Simulation summary

DFT-r2SCAN predicts that neutral V_Ta (next to 2 C and 1 N) in Ta4CN (C2/m) (calculated in a cell of 36 atoms) has a mean outward relaxation of the nearest neighbours around the defect of 0.069 Å and a largest atomic shift in the host crystal of 0.082 Å.
r2SCAN+SOC predicts that Ti3RuPd4 (P4/mmm) has a DOS within ~0.4 eV of EF of 0.505 states/eV per atom.
r2SCAN+SOC gives Y3Sc2SiTe5 (C2/m) (remark: doubtful: it includes the strain energy of another functional's geometry) an enthalpy of mixing ΔH_mix from the C2/m end members Sc5SiTe5 and Y5SiTe5 of 11.90 meV/atom.
MACE-MPA-0 (machine-learned potential) gives neutral Sn_Ge (next to 1 Si and 3 Sn) in ordered Si0.5Ge0.25Sn0.25 (P3m1) (36-atom supercell, elemental reference states) a formation energy of 0.4 eV.
SOGGA gives Ta3S2 (I4/mmm) a DOS within ~0.4 eV of EF of 0.524 states/eV per atom.
DFT-r2SCAN predicts that neutral V_Ta in TaIr2Ga (P4/mmm) (calculated in a cell of 32 atoms) has a DOS within ~0.4 eV of EF of 0.402 states/eV per atom.
optPBE-vdW gives Sc2TaCo3 (P4/mmm) an atomic volume of 15 Å³/atom.
DFT-r2SCAN predicts that the (0001) surface of MoPd2 (R-3m) (6.7 Å film) has a work function of 4.2 eV.